DFT results

LiLuC₂O₆ (space group R3̄, rhombohedral), [0001] axis strained uniaxially by +2.4%
functional: DFT (PBEsol)
average volume per atom: 10.6 Å3/atom

Mg3ZnO4 (space group C2/m), +0.75% biaxial strain in the (100) plane
functional: rigid-ion Morse (force field)
average volume per atom: 9.5 Å3/atom

Co₂NiSn₂ (space group R3m, rhombohedral)
functional: DFT (PBEsol)
average volume per atom: 14.1 Å3/atom

half-Heusler ZrPdGe
functional: vdW-DF2
average volume per atom: 21.2 Å3/atom